N_O + H near the interface of amorphous HfO₂ on amorphous In₂O₃ (5.5 Å into the amorphous In2O3 from interface 1) was studied in HSE06 (remark: one site in one model; one charge is only metastable; the glass itself may hold the carrier; the passivant doesn't stay bonded at the defect; includes a wider rearrangement of the stack; an unsure charge correction; this method missed its lab check), where its thermodynamic transition level ε(+4/+2) relative to the valence band maximum of amorphous In₂O₃ equals 2.74 eV.